Compound, Symmetry, Case, Functional, Remark, Result
Mo, Im-3m, "ordered alloy with Cr substituting for 1 of 16 Mo atoms, neutral Mo15Cr cell of symmetry Pm-3m, in tension along [100], other stresses relaxed", r2SCAN meta-GGA, "run without spin, though a magnetic state lies lower at the highest stress", strain energy (at 1% tensile strain) 2.0 meV/atom; strain energy (at 2.5% tensile strain) 12.0 meV/atom; strain energy (at 5% tensile strain) 45.2 meV/atom; strain energy (at 7.5% tensile strain) 94.9 meV/atom; strain energy (at 10% tensile strain) 156.6 meV/atom; strain energy (at 11.2% tensile strain) 190.3 meV/atom
tetragonal W5Si3, I4/mcm, "W5Si3-type structure, in shear on (010) along [001], other stresses relaxed", r2SCAN meta-GGA, -, strain energy (at 1.4% shear strain) 1.0 meV/atom; strain energy (at 3.5% shear strain) 6.3 meV/atom; strain energy (at 7% shear strain) 24.9 meV/atom; strain energy (at 10.5% shear strain) 55.4 meV/atom; strain energy (at 14% shear strain) 96.2 meV/atom; strain energy (at 17.5% shear strain) 145.1 meV/atom
cubic Fe, Im-3m, "in shear on (110) along [001], other stresses relaxed", DFT (PBEsol), past the first instability in PBEsol, strain energy (at 24.5% shear strain) 201.4 meV/atom; strain energy (at 28% shear strain) 251.0 meV/atom; strain energy (at 31.5% shear strain) 300.3 meV/atom; strain energy (at 35% shear strain) 347.5 meV/atom
hexagonal AuSn, P6_3/mmc, "NiAs-type structure, in shear on (10-10) along [-12-10], other stresses relaxed", r2SCAN meta-GGA, -, strain energy (at 21% shear strain) 45.2 meV/atom; strain energy (at 24.5% shear strain) 59.4 meV/atom; strain energy (at 28% shear strain) 74.2 meV/atom
hexagonal BeO, P6_3mc, "wurtzite structure, in tension along [0001], other stresses relaxed", r2SCAN meta-GGA, -, strain energy (at 1% tensile strain) 1.0 meV/atom; strain energy (at 2.5% tensile strain) 6.0 meV/atom; strain energy (at 5% tensile strain) 23.0 meV/atom; strain energy (at 7.5% tensile strain) 49.1 meV/atom; strain energy (at 8.8% tensile strain) 64.5 meV/atom; strain energy (at 10% tensile strain) 80.8 meV/atom
LiF, Fm-3m, "in tension along [111], other stresses relaxed", r2SCAN meta-GGA, -, strain energy (at 15% tensile strain) 79.0 meV/atom
InP, F-43m, "ordered alloy with Si substituting for 1 of 8 P atoms, neutral In8P7Si cell of symmetry F-43m, in tension along [111], other stresses relaxed", r2SCAN meta-GGA, -, strain energy (at 15% tensile strain) 151.6 meV/atom; strain energy (at 17.5% tensile strain) 198.2 meV/atom; strain energy (at 18.8% tensile strain) 221.5 meV/atom; strain energy (at 20% tensile strain) 243.2 meV/atom
PtAl2, Fm-3m, "fluorite-type structure, in shear on (001) along [110], other stresses relaxed", r2SCAN meta-GGA, past the first instability in r2SCAN, strain energy (at 10.5% shear strain) 28.8 meV/atom; strain energy (at 14% shear strain) 50.0 meV/atom; strain energy (at 17.5% shear strain) 75.6 meV/atom; strain energy (at 21% shear strain) 104.3 meV/atom; strain energy (at 24.5% shear strain) 137.0 meV/atom; strain energy (at 28% shear strain) 173.4 meV/atom
hexagonal WC, P-6m2, "WC-type structure, in shear on (0001) along [2-1-10], other stresses relaxed", r2SCAN meta-GGA, past the first instability in r2SCAN, strain energy (at 17.5% shear strain) 280.1 meV/atom; strain energy (at 21% shear strain) 380.8 meV/atom; strain energy (at 24.5% shear strain) 484.9 meV/atom; strain energy (at 26.2% shear strain) 536.6 meV/atom; strain energy (at 28% shear strain) 584.8 meV/atom
cubic BAs, F-43m, "in shear on (110) along [001], other stresses relaxed", r2SCAN meta-GGA, -, strain energy (at 21% shear strain) 281.5 meV/atom; strain energy (at 23.6% shear strain) 347.1 meV/atom; strain energy (at 24.5% shear strain) 368.6 meV/atom; strain energy (at 26.2% shear strain) 410.9 meV/atom; strain energy (at 28% shear strain) 407.0 meV/atom
monoclinic Ga2O3, C2/m, "β-gallia-type structure, axes b < c < a, β = 104°, in uniaxial strain normal to (010), lateral lattice held", r2SCAN meta-GGA, -, strain energy (at 1.2% tensile strain) 1.5 meV/atom; strain energy (at 3% tensile strain) 9.6 meV/atom; strain energy (at 6% tensile strain) 36.8 meV/atom
cubic Ru, Fm-3m, "in shear on (001) along [100], other stresses relaxed", r2SCAN meta-GGA, -, strain energy (at 1.4% shear strain) 2.1 meV/atom; strain energy (at 3.5% shear strain) 13.3 meV/atom